Simulation summary

At the r2SCAN+rVV10 level, C9H13NO4 [Cc] shows a mean electron mass of 5.30 electron masses.
At the r2SCAN+rVV10 level, SrGeAs2 [I-42d] shows a mean electron mass of 0.40 electron masses.
According to DFT (r2SCAN), cuspidine-type Ga2Pr4O9 has a mean electron mass of 0.51 electron masses.
According to r2SCAN+rVV10, C13SbN2H11Br2 [Cm] has a mean electron mass of 5.40 electron masses.